First-principles data

[LDA (VWN)] B2NP [No. 156]: theoretical minimum direct energy gap = 1.086 eV